Relaxed structures from a DFT study of Ni on In's site at the In core of the Lomer edge dislocation in InP (F-43m)

They can include metastable forms and reference structures, such as a clean host or a free molecule. Learned potentials proposed many of the starting structures, and made any amorphous part.

The defect in the dipole's cell (In279NiP280, net moment 3 μB), relaxed in r2SCAN:
560
Lattice="20.6708 -20.9767 -2.0937 20.6722 20.9767 2.0832 0 0 16.707" pbc="T T T"
P 11.022 -5.388 -0.195
In 20.702 -18.764 -0.006
P 22.862 -17.264 -0.007
P 18.728 -17.208 -0.005
In 21.261 -12.775 -0.005
In 25.396 -12.809 -0.006
In 17.201 -12.638 -0.003
In 13.13 -12.443 -0.004
P 27.555 -11.353 -0.007
P 23.348 -11.266 -0.006
P 19.282 -11.202 -0.004
P 11.022 -11.091 -0.003
P 15.226 -11.088 -0.005
In 9.002 -6.858 -0.034
In 13.042 -6.857 -0.034
In 17.18 -6.83 -0.006
In 21.195 -6.74 -0.007
In 25.354 -6.737 -0.007
In 29.582 -6.654 -0.008
In 33.806 -6.654 -0.008
P 6.94 -5.432 -0.01
P 15.104 -5.433 -0.007
P 19.118 -5.226 -0.007
P 23.233 -5.226 -0.007
P 27.414 -5.177 -0.007
P 35.973 -5.177 -0.009
P 31.694 -5.062 -0.008
In 9.655 -1.268 -0.04
In 12.391 -1.268 -0.032
In 5.722 -0.852 0.003
In 16.322 -0.852 0
In 1.567 -0.769 -0.001
In 20.477 -0.77 -0.005
In 24.686 -0.735 -0.006
In 38.701 -0.735 -0.01
In 28.968 -0.646 -0.008
In 34.42 -0.646 -0.009
In 11.022 -4.14 2.015
P 20.228 -20.208 2.084
In 23.123 -15.789 2.082
In 18.999 -15.739 2.084
P 21.111 -14.252 2.083
P 25.285 -14.324 2.079
P 17.115 -14.074 2.085
In 19.291 -9.753 2.083
In 23.362 -9.763 2.082
In 27.548 -9.803 2.081
In 11.022 -9.678 2.079
In 15.195 -9.664 2.07
P 8.943 -8.281 2.058
P 13.101 -8.281 2.057
P 17.268 -8.251 2.082
P 25.451 -8.259 2.081
P 21.312 -8.221 2.081
P 29.622 -8.21 2.081
In 7.064 -4.02 2.079
In 14.982 -4.021 2.082
In 18.899 -3.767 2.084
In 23.017 -3.74 2.083
In 27.263 -3.663 2.082
In 36.125 -3.663 2.08
In 31.694 -3.51 2.081
P 9.075 -2.583 2.069
P 12.97 -2.584 2.076
P 5.253 -2.284 2.089
P 16.791 -2.283 2.086
P 20.883 -2.222 2.084
P 25.048 -2.207 2.082
P 38.339 -2.207 2.079
P 29.365 -2.115 2.081
P 34.023 -2.115 2.08
In 8.512 1.976 2.074
In 13.532 1.976 2.075
In 4.213 2.174 2.087
In 17.832 2.174 2.082
In 22.014 2.213 2.082
In 26.104 2.253 2.082
In 37.284 2.253 2.078
In 29.918 2.762 2.08
In 33.47 2.762 2.08
P 11.022 3.191 2.081
P 6.469 3.59 2.079
P 15.576 3.59 2.078
P 19.854 3.712 2.083
P 23.987 3.769 2.083
P 27.81 4.075 2.081
P 35.577 4.074 2.08
P 31.694 4.476 2.081
In 8.945 8.003 2.086
In 13.1 8.003 2.085
In 17.32 8.167 2.085
In 21.456 8.201 2.083
In 25.514 8.338 2.082
In 29.587 8.534 2.08
P 11.023 9.601 2.086
P 15.161 9.623 2.085
P 19.368 9.71 2.084
P 23.434 9.775 2.082
P 27.49 9.888 2.08
In 25.537 14.147 2.077
In 17.362 14.239 2.084
In 21.521 14.237 2.081
P 19.483 15.751 2.083
P 23.598 15.75 2.08
P 11.022 -5.512 4.145
In 20.699 -18.761 4.172
P 22.859 -17.262 4.171
P 18.726 -17.205 4.174
In 21.259 -12.775 4.171
In 25.398 -12.815 4.17
In 17.195 -12.63 4.169
In 13.129 -12.437 4.171
P 27.555 -11.356 4.169
P 23.349 -11.269 4.169
P 19.281 -11.201 4.172
P 11.022 -11.081 4.17
P 15.221 -11.074 4.163
In 8.959 -6.905 4.167
In 13.085 -6.905 4.167
In 17.189 -6.832 4.172
In 21.202 -6.743 4.171
In 25.358 -6.739 4.17
In 29.583 -6.655 4.169
In 33.804 -6.655 4.168
P 6.932 -5.434 4.171
P 15.112 -5.434 4.173
P 19.129 -5.23 4.172
P 23.239 -5.228 4.171
P 27.417 -5.177 4.169
P 35.971 -5.177 4.168
P 31.694 -5.062 4.169
In 9.653 -1.242 4.165
In 12.391 -1.243 4.172
In 5.722 -0.853 4.176
In 16.321 -0.853 4.173
In 1.565 -0.768 4.176
In 20.479 -0.768 4.172
In 24.688 -0.735 4.171
In 38.7 -0.734 4.167
In 28.969 -0.645 4.17
In 34.419 -0.645 4.168
P 7.937 0.603 4.172
P 14.106 0.603 4.172
P 3.752 0.732 4.176
P 18.292 0.732 4.172
P 22.487 0.769 4.172
P 26.701 0.83 4.171
P 36.687 0.831 4.168
P 30.577 1.38 4.169
P 32.811 1.38 4.17
In 11.022 4.79 4.171
In 6.658 5.087 4.17
In 15.387 5.087 4.169
In 19.593 5.188 4.171
In 23.717 5.237 4.171
In 27.698 5.511 4.17
In 35.69 5.511 4.168
In 31.694 5.831 4.169
P 8.922 6.433 4.173
P 13.123 6.433 4.172
P 17.43 6.653 4.17
P 21.605 6.724 4.171
P 25.601 6.902 4.17
P 29.589 7.141 4.17
P 33.799 7.141 4.169
In 11.023 11.164 4.174
In 15.169 11.174 4.173
In 19.355 11.213 4.172
In 23.426 11.224 4.169
In 27.521 11.313 4.155
P 17.265 12.717 4.172
P 25.449 12.727 4.166
P 13.095 12.766 4.174
P 21.404 12.756 4.169
In 19.7 17.236 4.172
In 23.817 17.209 4.171
P 21.833 18.754 4.171
P 27.495 9.903 6.247
P 20.228 -20.209 6.26
In 23.122 -15.788 6.26
In 18.994 -15.733 6.261
P 21.11 -14.25 6.26
P 25.284 -14.323 6.261
P 17.11 -14.064 6.262
In 19.295 -9.754 6.261
In 23.364 -9.765 6.258
In 27.549 -9.803 6.257
In 11.022 -9.682 6.262
In 15.21 -9.681 6.261
P 8.928 -8.306 6.262
P 13.116 -8.306 6.262
P 17.272 -8.252 6.262
P 25.453 -8.26 6.258
P 21.316 -8.222 6.259
P 29.622 -8.211 6.257
In 11.022 -4.128 6.262
In 7.06 -4.022 6.261
In 14.984 -4.022 6.264
In 18.901 -3.767 6.26
In 23.018 -3.741 6.259
In 27.264 -3.663 6.258
In 36.124 -3.664 6.256
In 31.694 -3.511 6.257
P 9.068 -2.583 6.259
P 12.976 -2.584 6.265
P 5.252 -2.284 6.264
P 16.791 -2.283 6.261
P 20.884 -2.222 6.26
P 25.049 -2.208 6.259
P 38.338 -2.207 6.255
P 29.365 -2.115 6.258
P 34.022 -2.115 6.256
In 8.506 1.994 6.262
In 13.538 1.994 6.262
In 4.21 2.176 6.265
In 17.835 2.176 6.261
In 22.016 2.215 6.261
In 26.106 2.254 6.26
In 37.282 2.255 6.256
In 29.918 2.763 6.258
In 33.47 2.764 6.258
P 11.022 3.196 6.263
P 6.461 3.6 6.263
P 15.583 3.599 6.262
P 19.856 3.714 6.261
P 23.99 3.771 6.261
P 27.811 4.077 6.259
P 35.577 4.077 6.258
P 31.694 4.478 6.259
In 8.944 7.999 6.263
In 13.101 7.999 6.262
In 17.318 8.162 6.261
In 21.457 8.202 6.259
In 25.521 8.346 6.254
In 29.587 8.54 6.255
P 11.023 9.598 6.262
P 15.161 9.621 6.261
P 19.367 9.707 6.26
P 23.435 9.776 6.257
In 25.528 14.145 6.256
In 17.358 14.237 6.261
In 21.514 14.233 6.259
P 19.477 15.749 6.26
P 23.587 15.747 6.259
In 20.701 -18.762 8.348
P 22.861 -17.264 8.348
P 18.727 -17.206 8.347
In 21.258 -12.774 8.349
In 25.395 -12.809 8.347
P 27.554 -11.353 8.347
P 23.347 -11.266 8.348
In 21.202 -6.744 8.348
In 25.358 -6.739 8.346
In 29.583 -6.655 8.345
In 33.804 -6.655 8.345
P 19.129 -5.23 8.348
P 23.239 -5.228 8.348
P 27.417 -5.177 8.346
P 35.971 -5.178 8.344
P 31.694 -5.063 8.345
In 16.321 -0.853 8.349
In 20.479 -0.768 8.348
In 24.688 -0.735 8.347
In 38.699 -0.735 8.344
In 28.968 -0.646 8.346
In 34.419 -0.646 8.345
P 18.292 0.732 8.349
P 22.487 0.768 8.348
P 26.701 0.829 8.347
P 36.687 0.83 8.344
P 30.577 1.379 8.345
P 32.811 1.379 8.345
In 19.594 5.189 8.349
In 23.722 5.244 8.348
In 27.7 5.516 8.346
In 35.688 5.516 8.345
In 31.694 5.836 8.346
P 21.606 6.726 8.348
P 25.606 6.912 8.347
P 29.59 7.148 8.346
P 33.798 7.149 8.345
In 15.167 11.173 8.349
In 19.352 11.211 8.348
In 23.421 11.223 8.346
In 27.506 11.295 8.346
P 17.263 12.716 8.349
P 25.444 12.725 8.346
P 13.094 12.766 8.35
P 21.4 12.754 8.348
In 19.698 17.236 8.348
In 23.815 17.21 8.347
P 21.832 18.754 8.348
In 17.194 -12.629 8.354
In 13.129 -12.436 8.353
P 19.28 -11.2 8.35
P 11.022 -11.081 8.355
P 15.22 -11.073 8.361
In 8.959 -6.906 8.357
In 13.085 -6.905 8.357
In 17.189 -6.832 8.351
P 11.021 -5.513 8.379
P 6.932 -5.434 8.351
P 15.112 -5.434 8.354
In 9.653 -1.242 8.352
In 12.391 -1.243 8.359
In 5.722 -0.853 8.351
In 1.565 -0.768 8.353
P 7.937 0.603 8.353
P 14.106 0.603 8.353
P 3.752 0.732 8.353
In 11.022 4.79 8.353
In 6.657 5.087 8.356
In 15.387 5.087 8.355
P 8.921 6.433 8.353
P 13.123 6.433 8.352
P 17.431 6.653 8.352
In 11.023 11.163 8.35
P 20.23 -20.21 10.437
In 23.123 -15.788 10.436
In 18.999 -15.739 10.436
P 21.111 -14.251 10.436
P 25.282 -14.319 10.435
P 17.114 -14.074 10.437
In 19.29 -9.753 10.439
In 23.361 -9.762 10.436
In 27.547 -9.801 10.435
In 11.022 -9.677 10.445
P 17.268 -8.25 10.441
P 25.451 -8.259 10.436
P 21.311 -8.22 10.439
P 29.621 -8.21 10.434
In 7.063 -4.021 10.442
In 14.981 -4.021 10.445
In 18.899 -3.768 10.437
In 23.017 -3.741 10.436
In 27.263 -3.663 10.434
In 36.125 -3.664 10.433
In 31.694 -3.511 10.434
P 9.074 -2.584 10.449
P 5.253 -2.284 10.438
P 16.791 -2.284 10.436
P 20.883 -2.223 10.436
P 25.048 -2.208 10.436
P 38.339 -2.208 10.432
P 29.365 -2.115 10.434
P 34.023 -2.115 10.433
In 4.212 2.174 10.442
In 17.832 2.174 10.438
In 22.015 2.214 10.436
In 26.105 2.254 10.435
In 37.283 2.254 10.432
In 29.918 2.763 10.433
In 33.47 2.763 10.433
P 11.022 3.192 10.444
P 6.468 3.591 10.447
P 15.576 3.59 10.446
P 19.854 3.713 10.438
P 23.988 3.77 10.435
P 27.811 4.076 10.433
P 35.577 4.076 10.432
P 31.694 4.477 10.432
In 8.944 8.003 10.44
In 13.101 8.003 10.439
In 17.321 8.167 10.438
In 21.458 8.203 10.437
In 25.521 8.347 10.439
In 29.587 8.54 10.437
P 11.023 9.601 10.439
P 15.161 9.623 10.438
P 19.369 9.71 10.438
P 23.436 9.777 10.436
P 27.495 9.903 10.445
In 25.527 14.145 10.435
In 17.358 14.237 10.438
In 21.513 14.233 10.436
P 19.477 15.749 10.437
P 23.587 15.746 10.435
In 15.195 -9.663 10.453
P 8.943 -8.28 10.467
P 13.1 -8.28 10.467
In 11.022 -4.141 10.509
P 12.97 -2.584 10.455
In 8.512 1.976 10.45
In 13.532 1.976 10.45
In 20.701 -18.763 12.525
P 22.861 -17.263 12.524
P 18.728 -17.207 12.525
In 21.261 -12.775 12.525
In 25.396 -12.809 12.524
In 17.201 -12.638 12.526
In 13.129 -12.443 12.527
P 27.555 -11.353 12.523
P 23.348 -11.266 12.524
P 19.282 -11.202 12.526
P 11.022 -11.091 12.528
P 15.226 -11.088 12.528
In 17.18 -6.83 12.53
In 21.194 -6.739 12.527
In 25.354 -6.737 12.524
In 29.582 -6.654 12.523
In 33.806 -6.654 12.522
P 6.94 -5.432 12.531
P 15.104 -5.433 12.534
P 19.118 -5.226 12.528
P 23.233 -5.226 12.525
P 27.414 -5.177 12.523
P 35.973 -5.177 12.522
P 31.694 -5.062 12.522
In 5.721 -0.852 12.525
In 16.322 -0.852 12.522
In 1.567 -0.769 12.529
In 20.477 -0.769 12.525
In 24.686 -0.735 12.524
In 38.701 -0.735 12.52
In 28.968 -0.645 12.523
In 34.42 -0.645 12.522
P 7.941 0.581 12.546
P 14.102 0.58 12.546
P 3.752 0.731 12.531
P 18.292 0.731 12.527
P 22.485 0.767 12.525
P 26.7 0.829 12.524
P 36.688 0.83 12.52
P 30.577 1.379 12.521
P 32.811 1.379 12.521
In 11.022 4.794 12.528
In 6.655 5.096 12.528
In 15.39 5.095 12.526
In 19.593 5.189 12.525
In 23.717 5.238 12.524
In 27.699 5.511 12.522
In 35.689 5.511 12.521
In 31.694 5.831 12.521
P 8.921 6.436 12.528
P 13.123 6.436 12.527
P 17.434 6.658 12.526
P 21.605 6.725 12.525
P 25.601 6.902 12.522
P 29.59 7.141 12.522
P 33.798 7.141 12.521
In 11.023 11.165 12.528
In 15.169 11.175 12.527
In 19.355 11.214 12.526
In 23.426 11.224 12.525
In 27.521 11.313 12.537
P 17.265 12.718 12.527
P 25.448 12.727 12.525
P 13.095 12.767 12.527
P 21.405 12.756 12.527
In 19.7 17.236 12.525
In 23.817 17.209 12.524
P 21.833 18.754 12.524
In 9.002 -6.857 12.559
In 13.041 -6.856 12.559
In 9.654 -1.269 12.557
In 12.39 -1.271 12.565
P 11.021 -5.385 12.721
P 20.23 -20.21 14.612
In 23.123 -15.788 14.613
In 18.999 -15.739 14.614
P 21.111 -14.251 14.613
P 25.282 -14.319 14.612
P 17.115 -14.074 14.615
In 19.294 -9.755 14.615
In 23.362 -9.762 14.613
In 27.548 -9.801 14.612
In 11.022 -9.684 14.616
In 15.208 -9.68 14.615
P 8.928 -8.31 14.616
P 13.115 -8.309 14.615
P 17.271 -8.254 14.615
P 25.451 -8.259 14.612
P 21.313 -8.221 14.613
P 29.622 -8.21 14.611
Ni 11.023 -4.197 14.618
In 7.156 -4.014 14.614
In 14.89 -4.015 14.617
In 18.85 -3.764 14.614
In 22.997 -3.739 14.613
In 27.256 -3.663 14.612
In 36.132 -3.663 14.61
In 31.694 -3.511 14.611
P 9.318 -2.787 14.613
P 12.729 -2.788 14.62
P 5.326 -2.291 14.617
P 16.719 -2.29 14.615
P 20.849 -2.229 14.613
P 25.035 -2.21 14.612
P 38.352 -2.21 14.609
P 29.361 -2.116 14.611
P 34.027 -2.116 14.61
In 8.503 1.998 14.616
In 13.541 1.999 14.616
In 4.212 2.176 14.618
In 17.833 2.176 14.614
In 22.014 2.214 14.613
In 26.104 2.253 14.612
In 37.284 2.253 14.609
In 29.918 2.762 14.61
In 33.47 2.762 14.61
P 11.022 3.197 14.616
P 6.46 3.603 14.617
P 15.584 3.603 14.615
P 19.855 3.714 14.614
P 23.988 3.769 14.612
P 27.81 4.075 14.61
P 35.577 4.075 14.61
P 31.694 4.476 14.61
In 8.945 8.004 14.616
In 13.1 8.004 14.616
In 17.319 8.167 14.615
In 21.456 8.201 14.613
In 25.514 8.338 14.611
In 29.587 8.534 14.611
P 11.023 9.602 14.616
P 15.161 9.624 14.615
P 19.368 9.71 14.614
P 23.434 9.775 14.612
P 27.489 9.888 14.612
In 25.537 14.147 14.614
In 17.362 14.239 14.615
In 21.521 14.237 14.615
P 19.483 15.751 14.615
P 23.598 15.75 14.615
P 7.941 0.58 16.686
P 14.103 0.581 16.686
P 3.752 0.73 16.704
P 18.292 0.731 16.7
P 22.485 0.766 16.7
P 26.7 0.829 16.7
P 36.688 0.829 16.697
P 30.577 1.379 16.699
P 32.811 1.379 16.699
In 11.022 4.794 16.704
In 6.655 5.095 16.706
In 15.389 5.095 16.704
In 19.593 5.189 16.702
In 23.717 5.237 16.701
In 27.698 5.511 16.699
In 35.69 5.511 16.698
In 31.694 5.83 16.699
P 8.921 6.436 16.705
P 13.123 6.436 16.704
P 17.433 6.658 16.703
P 21.605 6.725 16.702
P 25.6 6.902 16.7
P 29.589 7.139 16.699
P 33.799 7.14 16.698
In 11.023 11.165 16.705
In 15.168 11.175 16.704
In 19.354 11.214 16.703
In 23.423 11.222 16.7
In 27.508 11.296 16.7
P 17.265 12.718 16.703
P 25.446 12.723 16.7
P 13.095 12.767 16.704
P 21.403 12.756 16.702
In 19.719 17.238 16.702
In 23.866 17.212 16.701
P 21.867 18.748 16.701
